Computed values

HSE06 hybrid DFT gives hydrogen interstitial near the interface between orthorhombic HfO₂(100) and amorphous SiO₂ (1.0 Å into the amorphous SiO2 from interface 2, bonded to 1 O at charge +1, bonded to 1 Hf + 1 Si at charge -1) (remark: one site in one model; a metastable level; the H stays a proton, with its electrons on the stack's own atoms; this method missed its lab check) an E(0/-1) − EV, with EV of amorphous SiO₂ of 4.02 eV and a thermodynamic transition level (0/-1), energy below the conduction band minimum of amorphous SiO₂ of 3.46 eV.